DFT results

According to RPBE//rev-vdW-DF2, the reaction (Cp)* → cyclo[CCHCHCHCH]* + H* on Si-terminated hexagonal MoSi2(10-11) has a barrier height from the adsorbed reactant to the transition state of 1.52 eV.
At the r²SCAN+rVV10//rev-vdW-DF2 level, MoO₂(acac)2* → MoO(acac)2* + O* on Mo(110) with 11.4 Si/nm² preadsorbed (1.75 nm² cell, acac: acetylacetonate) (remark: the same calculation in rev-vdW-DF2 missed its lab check on clean surfaces' barriers; the surface itself rearranges; only an estimate, as no saddle converged) shows a barrier height from the adsorbed reactant to the transition state of 1.24 eV and a transition-state energy referenced to the vapour-phase reactant of -2.66 eV.
According to rev-vdW-DF2, the reaction Rh(hfac)(CO)2* → Rh(CO)2* + hfac* on Rh(111) precovered with 5.7 NH per nm² (1.57 nm² cell, hfac: hexafluoroacetylacetonate) (remark: this method missed its lab check on clean surfaces' barriers; the barrier may be too high, as the path starts above the reactants' lowest state) has a barrier height from the adsorbed reactant to the transition state of 2.50 eV, a transition-state energy referenced to the vapour-phase reactant of -0.26 eV and a coverage-induced shift of the transition-state energy from its clean-surface value, both relative to the gas phase of 2.26 eV.
According to optB88-vdW//rev-vdW-DF2, RuO₄* dissociation into RuO₃* and O* on Al-terminated RuAl(100) with 16.7 preadsorbed H atoms per nm² (slab cell with a surface area of 1.07 nm²) (remark: the same calculation in rev-vdW-DF2 missed its lab check on clean surfaces' barriers; the surface itself rearranges; the layer rearranges into a higher form than its reference, and a lower one may exist; the saddle has no imaginary mode on a rigid slab) has a barrier height from the adsorbed reactant to the transition state of 0.85 eV.